transition-state theory on r2SCAN+rVV10 run on amorphous MgAl2O4, reaction Al-O + HF → Al-F + H-O of one molecule with one Al-O bond, at one 1.76 Å bond picked for a low transition state, with the attacked Al bonded to 4 O, and the leaving O to 2 Al and 1 Mg at angles of 109° and 151° to the bond (remark: not checked against measurements; a learned potential made the glass; other bonds change too; the search is unsure in glasses with a metal; rough, as the saddle's unstable mode wasn't resolved; the attacked bond doesn't fully break; a higher saddle may lie on the way; no tunnelling or back reaction) finished: log₁₀ k_eff (effective rate per bond in s⁻¹, equilibrium with 1 bar gas, 400 °C) = 8.7, log₁₀ k_eff (effective rate per bond in s⁻¹, equilibrium with 1 bar gas, 900 °C) = 7.2